Calculated properties

When the complex formed by a vacancy on the N sublattice and Si at the Al position in AlN (charge -3, spin 1/2, about Cs symmetry, nucleus: Al with 3 N at 1.91 to 1.93 Å and 1 Si at 2.35 Å, 2.35 Å from the atom with the most spin) is calculated with r2SCAN on HSE06 geometries, the ²⁷Al CQ is -6.21 MHz and the N↑ − N↓ in the atom's Voronoi cell is 0.024 electrons.
We ran optB88-vdW//rev-vdW-DF2 on the splitting of surface-bound CoH(PF₃)₄ into surface-bound Co(PF₃)₄ and H on the Co/Si-terminated (100) face of CoSi already carrying 3.8 adsorbed iodine atoms per square nanometer (1.56 nm² cell) (remark: the same calculation in rev-vdW-DF2 missed its lab check on clean surfaces' barriers; the search may have missed a lower arrangement of the layer) and found that its transition-state energy relative to the adsorbed reactant is 0.75 eV.
We ran LAK on r2SCAN geometries on an O atom (bonded to 3 In and 1 Ga; 2.79 Å from the defect) at an O vacancy holding one H (charge +1; as H on metal; the missing O was bonded to 2 In and 1 Ga; nearest metals Ga at 1.9 Å, In at 2.1 Å, In at 2.2 Å, In at 3.4 Å and In at 3.6 Å) in indium gallium oxide (amorphous, 2 In per 1 Ga) (remark: such values missed their lab check; a learned potential made the glass) and found that its ¹⁷O quadrupolar coupling constant C_Q is -2.80 MHz.
We ran HSE06 on r2SCAN geometries on an O atom (bonded to 3 In and 1 Zn at 1.99 to 2.23 Å) in a-InGaZnO (In:Ga:Zn = 4:1:1) (defect-free, quenched sample 6) (remark: such values missed their lab check; a learned potential made the glass) and found that its ¹⁷O quadrupolar coupling constant C_Q is -2.44 MHz.
When an N atom (bonded to 2 C and Si, and to Cu of the surface) of intact adsorbed trimethyl(pyrrolidino)silane on uncovered (111) face of copper (coverage 0.67 per nm²) is calculated with PBEsol ΔSCF on r2SCAN+rVV10 geometries (remark: its lab check passed, but had no case like this), the N 1s core-level binding energy (CLBE, Fermi-level reference, aligned to one measured peak) is 398.65 eV.
When monoclinic (P21/c) Hf0.5Zr0.5O2 with Sc on 9.38% of the cation sites and P on 9.38% of the cation sites (stress-free, one quasi-random Hf13Zr13Sc3P3O64 cell) is calculated with DFT (LDA) (remark: not checked against measurements), the energy referenced to the polar Pca21 structure is -67.6 meV per formula unit.
When pyridine adsorbed on GaN(10-10), with one NH2 on each top Ga and one H on each top N (coverage 1.01 per nm², intact) is calculated with rev-vdW-DF2//r2SCAN+rVV10 (remark: not checked against measurements), the electronic adsorption energy ΔE_ads, exothermic negative is -0.43 eV.
We ran ωB97X-D3(BJ) on the gas-phase oxidative addition of CH₃CH₂I to Pt(CH₂CHCH₂)₂ to form Pt(CH₂CHCH₂)₂(C₂H₅)I and found that its ΔS‡(298 K, 1 bar) relative to separated reactants on the singlet surface is -158.0 J/(mol K) and its zero-point energy of the singlet transition state relative to the separated reactants is -3.3 kJ/mol.
We ran RPBE on rescaled PBEsol geometries on a freestanding [110]-oriented nanowire, 0.46 nm in diameter, of Ni (#225) (4 atoms per repeat, 300 K, current along the wire) (remark: not checked against measurements) and found that its G_ball (ΔEF = -0.2 eV) is 4.11 G₀, its G_ball (ΔEF = -0.1 eV) is 3.92 G₀, its G_ball (ΔEF = +0.1 eV) is 3.98 G₀ and its G_ball (ΔEF = +0.2 eV) is 5.35 G₀.
When ZrO₂:Pr (18.8 cat%) in the monoclinic P21/c phase with compensating V_O on 4.69% of sites (stress-free, one quasi-random Zr26Pr6O61 cell) is calculated with DFT-HSE06 (remark: not checked against measurements), the min(apc, bpc, cpc) is 5.244 Å, the second-longest pseudocubic lattice parameter is 5.277 Å and the longest cell edge in the pseudocubic setting is 5.373 Å.
We ran r2SCAN+rVV10//rev-vdW-DF2 on solid Ga(C14H23N2O2)(Me)2 (C14H23N2O2 has SMILES CC(C1=NC(C(C)C)CO1)=C1[N-]C(C(C)C)CO1) (molecular crystal, space group P212121, 8 formula units per primitive cell, hypothetical packing copied from the Al analogue) (remark: the same calculation in rev-vdW-DF2 missed its lab check on differences between like compounds) and found that its electronic energy change on sublimation (no vibrational terms) is 120.6 kJ/mol and its estimated sublimation enthalpy ΔH_sub at 298 K (static ΔE_sub − 2RT) is 115.7 kJ/mol.
When the gas-phase ion-pair formation e⁻ + HfCl2(NMe2)2 → HfCl2(NMe2)⁻ + NMe2⁺ (rearranged) + e⁻ is calculated with r2SCAN-D4//ωB97X-D3(BJ) (remark: not checked against measurements), the thermochemical threshold at 0 K is 9.28 eV.
When Ta substituting for Al at the Σ3 (111)[1-10] symmetric tilt grain boundary in CsCl-type RuAl (substituting on the most open Al site, one solute atom per 0.62 nm²) is calculated with DFT-r2SCAN (remark: not checked against measurements), the segregation energy E_seg (zero: solute substituting in bulk RuAl, negative: bound) is 0.72 eV.
We ran r2SCAN+rVV10//rev-vdW-DF2 on atomic H adsorbed on Si-terminated Mo3Si(110) precovered with 11.8 N per nm² (1.35 nm² cell) (remark: the same calculation in rev-vdW-DF2 missed its lab check on clean surfaces; the surface itself rearranges; the layer rearranges into a higher form than its reference, and a lower one may exist; the layer has a lower arrangement that the search missed; may include a further rebuilding of the surface) and found that its formation energy w.r.t. H₂ gas is -1.07 eV and its adsorption energy penalty vs. the clean surface (positive = weaker binding) is -0.93 eV.
When Sc(Me-amd)Cp2 adsorbed on Al/Sc-terminated Al3Sc(111) precovered with 10.3 Sc per nm² (2.03 nm² cell, Me-amd: N,N'-dimethylacetamidinate) is calculated with rev-vdW-DF2 (remark: the program warned about an electronic state; an adsorbate's ring lies on the surface, and has nearly left its metal; an adsorbed state may be short-lived; it may split as it lands), the work function change upon adsorption, ΔΦ is -0.32 eV and the ω_max of the adsorbate (harmonic) is 3149 cm^-1.
We ran r2SCAN with HSE06 band edges on Mn in an interstitial position in ordered Ga₀.₇₅Al₀.₂₅P (#215) (an ordered alloy) (remark: a lower state may be missing; less sure for a partly filled d or f shell) and found that its (2+/+) charge transition level above the VBM is 1.19 eV, its (2+/+) charge transition level below the CBM is 1.10 eV, its (+/0) charge transition level above the VBM is 1.76 eV and its (+/0) charge transition level below the CBM is 0.53 eV.